Calculations on the band of the antisymmetric Mo-Cl stretch of Cl bonded to Mo (one mode per cell) at the reacting site before the step O-MoCl4* + SiH4 → O-MoHCl3* + SiH3Cl (earlier: MoCl5 binds at O-H and loses Cl as HCl) on α-cristobalite SiO2(101) with 4.9 single silanols per nm² (1.6 nm² cell) with rev-vdW-DF2 (remark: not checked against measurements) yield an absolute IR intensity A per cell (E-field perpendicular to the surface) of 1.1 km/mol.